Computed values

According to r2SCAN+rVV10, the reaction B-N + CH3OH → B-OCH3 + H-N of one molecule with one B-N bond in amorphous SiBCN with 8 at.% H (Si28B24N54C8H10 model) (at one 1.44 Å bond picked as typical, with the attacked B bonded to 2 N and 1 C, and the leaving N to 2 B and 1 Si at angles of 117° and 121° to the bond, before the molecule comes) (remark: the glass is a bond-switching model) has a Bader charge on the attacked B atom of 2.18 e and a net Bader charge on the departing N of -2.28 e.